ZrO$_2$ (zirconia) (P2$_1$/m)
functional: r²SCAN
density: 5.73 g/cm³
energy above competing phases: 38 meV/atom
cohesive energy: 7.50 eV/atom
experiment: ZrO2 (P21/c): cohesive energy = 7.59 eV per atom (atomization enthalpy at 298 K, from measured heats, thermochemical cycle); ZrO2 (phase not stated): density = 6.1 g/cm³ (ceramic, approximate value)

Ac$_2$B$_{15}$ (R$\bar{3}$m)
functional: r²SCAN
density: 5.54 g/cm³
energy above competing phases: -8 meV/atom
cohesive energy: 6.38 eV/atom
states at Fermi level: 0.07 per eV per atom

HfPd2Zn2 (I4/mmm)
functional: GGA-PBEsol
density: 11.20 g/cm³
energy above competing phases: 29 meV/atom
states at Fermi level: 0.26 per eV per atom

Th$_2$LaSbTe$_2$ (P$\bar{3}$m1)
functional: r2SCAN+rVV10
density: 8.39 g/cm³
energy above competing phases: 27 meV/atom
cohesive energy: 5.50 eV/atom
states at Fermi level: 0.77 per eV per atom

α-AlF3 (R-3c)
functional: r²SCAN
density: 3.25 g/cm³
energy above competing phases: -3852 meV/atom
cohesive energy: 5.42 eV/atom
experiment: density = 3.1 g/cm³ (trigonal), cohesive energy = 5.35 eV per atom (heats of formation)

CaPbS2 (P4/mmm)
functional: r2SCAN+rVV10
density: 5.22 g/cm³
energy above competing phases: 21 meV/atom
cohesive energy: 4.42 eV/atom

CuAsF6 (C2/m)
functional: r²SCAN
density: 3.80 g/cm³
energy above competing phases: 98 meV/atom
cohesive energy: 3.48 eV/atom

Nb$_3$C$_2$Se$_2$ (P6$_3$mc)
functional: r2SCAN+rVV10
density: 7.09 g/cm³
energy above competing phases: 65 meV/atom
cohesive energy: 6.67 eV/atom
states at Fermi level: 0.50 per eV per atom

IrNiCa$_2$O$_6$ (P2$_1$/c)
functional: r2SCAN+U
density: 6.25 g/cm³
energy above competing phases: -24 meV/atom

Cu2S (P3121), no spin
functional: r²SCAN
density: 6.10 g/cm³
cohesive energy: 3.68 eV/atom
experiment: Cu2S (chalcocite, monoclinic, P21/c): density = 5.77 g/cm³ (calculated from the unit cell); Cu2S (phase not stated): cohesive energy = 3.55 eV per atom (heats of formation)

TcAlSi$_{23}$O$_{47}$ (P1)
functional: r²SCAN
density: 2.71 g/cm³
energy above competing phases: 92 meV/atom
cohesive energy: 6.37 eV/atom

Nb$_3$AsS$_3$ (P6$_3$/m)
functional: r2SCAN+rVV10
density: 5.32 g/cm³
energy above competing phases: 73 meV/atom
cohesive energy: 5.79 eV/atom
states at Fermi level: 0.31 per eV per atom